amorphous indium gallium oxide (1:1 In:Ga) with one O replaced by N, charge 0, with N bonded to Ga at 1.96 Å, Ga at 1.97 Å, In at 2.24 Å
functional: r2SCAN
remark: a learned potential made the glass
atoms-in-molecules (AIM) charge on that nitrogen atom: -1.13 e

wurtzite AlN with Ca on 16.7% of the cation sites and Sn on 16.7% of the cation sites, stress-free, one quasi-random Al32Ca8Sn8N48 cell
functional: LDA
c-axis longitudinal acoustic velocity with piezoelectric stiffening: 8.31 km/s

tetragonal Mo$_{5}$Si$_{3}$ (I4/mcm, no. 140), off-center substitutional N at the Si site, the 4a Si site
functional: r2SCAN
remark: not checked against measurements
relative formation energy of N (most stable site = 0) under extreme Mo-rich conditions, at which a native defect forms at no energy cost: 0.31 eV
relative formation energy of N (most stable site = 0) under extreme Si-rich conditions, at which a native defect forms at no energy cost: 1.97 eV
formation energy above that of the most favorable N site, for chemical potentials at the middle of their allowed range: 0.89 eV

low-density non-crystalline InGaZnO$_{4}$ (mass density 5.24 g/cm³), O vacancy (charge +1; the missing O was bonded to 2 Ga and 1 Zn; nearest metals Ga at 1.8 Å, Ga at 1.8 Å, Zn at 2.1 Å, Zn at 2.9 Å and Zn at 3.6 Å)
functional: r2SCAN
remark: not checked against measurements; a learned potential made the glass; the structure isn't a minimum in HSE06; this form is never the stable one in HSE06
square root of the second central moment of the full EPR spectrum due to In, Ga and H hyperfine interactions: 100.2 mT
square root of the second central moment of the full EPR spectrum due to In, Ga and H hyperfine interactions without the nucleus contributing most: 11.1 mT
unpaired-spin participation ratio relative to the cell size (about 170 atoms): 0.032

non-crystalline SiOCN with 11 atom % H (represented by Si$_{40}$O$_{40}$N$_{18}$C$_{10}$H$_{14}$), reaction Si-C + NH3 → Si-NH2 + H-C of one molecule with one Si-C bond, at one 1.98 Å bond picked for a low transition state and for a low product, with the attacked Si bonded to 2 O, 1 N and 1 C, and the leaving C to 2 H and 2 Si at angles of 97°, 109° and 140° to the bond
functional: r2SCAN+rVV10
remark: the glass is a bond-switching model
calculated band gap E$_{g}$ at Γ of the pristine host (no molecule present): 4.68 eV
calculated Γ-point band gap of the supercell in the pre-reaction complex: 4.66 eV
calculated E$_{g}$(Γ) at the transition state: 3.34 eV
calculated band gap E$_{g}$ of the simulation cell (Γ point, product): 4.74 eV

α-AlF$_{3}$(01$\bar{1}$2) + 1 AlF$_{3}$, ligand transfer F* + BCl3 → Cl* + BFCl2, which hands Cl to the added Al atom (originally bonded to 5 F; already with 2 Cl in place of as many F), 1.92 nm² cell
functional: rev-vdW-DF2//r2SCAN+rVV10
remark: not checked against measurements; other bonds change too; the product has a lower form
ΔE$_{rxn}$ (separated reactants → separated products): 0.30 eV
desorption energy of the volatile product: 0.16 eV

gaseous Ta(NtBu)(NEt2)3
functional: PBE0-D3(BJ)
molecular dipole moment: 1.63 D
E$_{HOMO}$: -5.66 eV
calculated HOMO–LUMO gap: 5.39 eV
ZPE correction to the electronic energy: 1424.6 kJ mol⁻¹
molar entropy under standard conditions of pressure, 298 K: 795 J/(mol K)
harmonic frequency of the strongest IR band: 1344 cm^-1

perovskite SrTiO$_{3}$/LaScO$_{3}$ (111) superlattice, 1 and 1 cation planes in turn, stress-free, space group Pc, pseudocubic axes a ≤ b ≤ c
functional: PBEsol on r2SCAN+rVV10 geometries
remark: not checked against measurements
mean Born effective charge Z*$_{aa}$ of Sr: 2.45 e
average Born dynamical charge of Sr along b: 2.54 e
⟨Z*$_{cc}$⟩ of Sr: 2.54 e
mean Born effective charge Z*$_{aa}$ of La: 4.18 e
average Born dynamical charge of La along b: 4.32 e
⟨Z*$_{cc}$⟩ of La: 4.32 e

the gas-phase reaction IrI → Ir + I
functional: PBE0-D3(BJ)
remark: not checked against measurements; spin-orbit coupling is treated only roughly
bond dissociation enthalpy (BDE) at 298 K: 256.5 kJ mol⁻¹
entropy of reaction, ΔS$_{rxn}$ (T = 298 K, P = 1 bar): 100 J/(mol K)

Heusler Pd$_{2}$ScAl (Fm$\bar{3}$m, no. 225)
functional: TASK
remark: not checked against measurements; the lattice has imaginary phonons at 295 K in one or more functionals
ρ₀λ product (constant mean free path approximation): 9.61 ×10⁻¹⁶ Ω m²

a-Si$_{3}$N$_{4}$ with an areal density of 4.3 per nm² for NH$_{2}$ and 4.3 per nm² for NH, reaction N-H* + MoO2Cl2 → N-MoO2Cl* + HCl at a full inhibitor layer of hexafluoroacetylacetone (enol) (bound by Hhfac + NH2* → C5HO2F6* + NH3; 1.7 per nm²), 1.16 nm² cell, gas at 10 Pa
functional: transition-state theory on optB88-vdW//r2SCAN+rVV10
remark: not checked against measurements; its edge-sharing tetrahedra may be unusually reactive; one patch of a glass that a learned potential made; the slab has a lower form; with estimated vibrations
E$_{a}$(from adsorbed state, 400 °C) in the Arrhenius rate law: 0.93 eV
log k (base 10, k in s⁻¹) for the surface reaction from the adsorbed state at 400 °C: 4.5
lg(k$_{rev}$/s⁻¹), T = 400 °C: 10.1
log10 of the reactive uptake coefficient at 400 °C: -9.1

amorphous SiO2 with 4.1 OH per nm², inhibitor layer of acetylacetone (enol) (bound by Hacac → C5H7O2* + H*, opening a bond of the surface), 1.45 nm² cell
functional: ωB97M-V//r2SCAN+rVV10
remark: r2SCAN+rVV10 missed its lab check on layers' densities and losses; one more molecule would fit; one patch of a glass that a learned potential made; the slab has a lower form; this layer may not form
saturation density of molecules, until sites are exhausted or further molecules bind over 0.7 eV more weakly than the first: 0.7 molecules per nm²

O vacancy filled by one H in amorphous In-Ga-Zn oxide, In:Ga:Zn atomic ratio 1:3:2, charge 0, with H bonded to Ga at 1.67 Å, In at 2.12 Å, and 2.55 Å from the nearest O
functional: r2SCAN
remark: a learned potential made the glass
Bader net charge on hydrogen: -0.49 e

C$_{6}$H$_{6}$ adsorbed on Si-terminated tetragonal MoSi$_{2}$(112), 1.65 nm² cell
functional: optB88-vdW//rev-vdW-DF2
remark: not checked against measurements
mean adsorption energy per adsorbate at 0.6 per nm² (negative values mean binding): -0.82 eV
mean adsorption energy per adsorbate at 1.2 per nm² (negative values mean binding): -0.79 eV
mean adsorption energy per adsorbate at 1.8 per nm² (negative values mean binding): -0.70 eV

isolated system of one neutral iron atom and one neutral iodine atom, lowest electronic state found, classical scattering by the repulsive part of the potential, by centre-of-mass energy
functional: scalar-relativistic CCSD(T)
remark: not checked against measurements; less sure, as one determinant describes the pair poorly
diffusion cross-section Q⁽¹⁾ at E = 100 eV: 4.54 Å²
diffusion cross-section Q⁽¹⁾ at E = 300 eV: 2.84 Å²
diffusion cross-section Q⁽¹⁾ at E = 1000 eV: 1.52 Å²

amorphous phase of In-Ga-Zn-O with 1:3:6 cation stoichiometry, Zn atom (bonded to 5 O; 2.40 Å from the defect) at interstitial H (charge -1; as a hydroxyl; nearest metals Zn at 2.4 Å, Zn at 2.4 Å, Zn at 2.6 Å, Zn at 2.7 Å and In at 2.7 Å)
functional: HSE06 on r2SCAN geometries
remark: such values missed their lab check; a learned potential made the glass; it may ionize in a larger cell; metals trap two of the electrons, and in HSE06 such forms are almost never as stable as charge +1
⁶⁷Zn C_Q: 21.8 MHz

bare (110) face of tungsten, reaction SiH2(NEt2)2 → SiH2(NEt2)* + NEt2* (SiH2(NEt2)2 = bis(diethylamino)silane), 1.13 nm² cell, gas at 10 Pa
functional: transition-state theory on rev-vdW-DF2//r2SCAN+rVV10
remark: this method missed its lab check on sticking probabilities; crowded by its periodic images; with estimated vibrations
log k (base 10, k in s⁻¹) for the surface reaction from the adsorbed state at 250 °C: 10.8

Si$_{0.5}$Ge$_{0.5}$(100)-(2×1), with one H on each dimer atom, after replacing 6.5 H per nm² by Cl, removal of one surface atom as SiCl(g), 1.23 nm² cell
functional: RPBE//r2SCAN+rVV10
remark: not checked against measurements; an upper bound; one random arrangement of the alloy
E$_{rem}$, lowest value among the sites found, any ligands sourced from the surface: 4.17 eV

the aqueous cleavage of the Ge-Ge bond of Ge(OH)3-GeH3 (a cluster model of germanium) by OH⁻, 3 further explicit waters, etchant at 1 mol/L, associative path
functional: ωB97M-V/C-PCM//B3LYP-D4
remark: this method missed its lab check; ωB97M-V's barriers for Ge and SiGe are far above those from measured etch rates
ΔG‡ at 25 °C (maximum rise in G from the reactants or any prior minimum): 59.7 kJ mol⁻¹
log10 k (Eyring, per bond, k in s⁻¹, 25 °C, 1 M etchant): 2.3

gaseous carbonyl sulfide (COS), S atom (bonded to C), isolated molecule
functional: RPBE ΔSCF on r2SCAN+rVV10 geometries
vacuum-referenced S 2p3/2 core-level binding energy calibrated against one experimental peak: 170.58 eV
XPS chemical shift of S 2p3/2 vs. S bonded to 2 H in H$_{2}$S(g): 0.38 eV

cubic CoSi$_{2}$ (Fm$\bar{3}$m, no. 225), fluorite-type structure, in hydrostatic tension
functional: r2SCAN
negative pressure −P at an average linear strain of 0.8%: 4.48 GPa
negative pressure −P at an average linear strain of 2%: 10.3 GPa
negative pressure −P at an average linear strain of 4%: 17.8 GPa
negative pressure −P at an average linear strain of 6%: 22.9 GPa
negative pressure −P at an average linear strain of 8%: 25.8 GPa
negative pressure −P at an average linear strain of 10%: 27.6 GPa

MgO (Fm-3m), F on O's site next to a vacancy of Mg, charge -1
functional: r2SCAN
average Bader charge of 4 Mg atoms 2.4 Å from the defect center: 1.67 e
average Bader charge of 4 O atoms 2.5 Å from the defect center: -1.64 e
Mg Bader charge (one atom, 3.2 Å from the defect center): 1.67 e
O Bader charge (one atom, 3.3 Å from the defect center): -1.64 e
average Bader charge of 4 O atoms 3.7 Å from the defect center: -1.67 e
Mg Bader charge (one atom, 3.7 Å from the defect center): 1.67 e

free-standing (01$\bar{1}$2)-cut membrane of corundum-structured Al$_{2}$O$_{3}$ (R$\bar{3}$c) comprising 8 cationic layers, indexed on a 4.8 × 4.8 × 13.0 Å cell, with 1 × (O replaced by 2 F) on each face per 24 Å² cell
functional: r2SCAN+rVV10
remark: not checked against measurements
percentage change from bulk in the separation of cation layers 1 and 2 (labelled from the surface inwards, mean of upper and lower faces): 3.8 %
percentage change from bulk in the separation of cation layers 2 and 3 (labelled from the surface inwards, mean of upper and lower faces): 0.5 %
percentage change from bulk in the separation of cation layers 3 and 4 (labelled from the surface inwards, mean of upper and lower faces): 0.0 %
percentage change from bulk in the separation of cation layers 4 and 5 (labelled from the surface inwards, mean of upper and lower faces): -0.1 %

rutile TiO$_{2}$ (P4$_{2}$/mnm, no. 136), substitutional Y on the Ti site (YTi), with the pure elements as reservoirs
functional: HSE06
remark: a hybrid suits this metal reservoir poorly; not checked against measurements
defect formation energy at mid-gap: 0.74 eV
stable charge state q at midgap E$_{F}$: -1 e
formation energy (charge +1, Fermi level at VBM): 1.13 eV
formation energy (charge -1, Fermi level at VBM): 2.44 eV